Formula & Symmetry & Functional & Formation enthalpy [eV per atom] \\
\hline
Sc3MgAu4 & R-3m & r2SCAN meta-GGA & -0.82 \\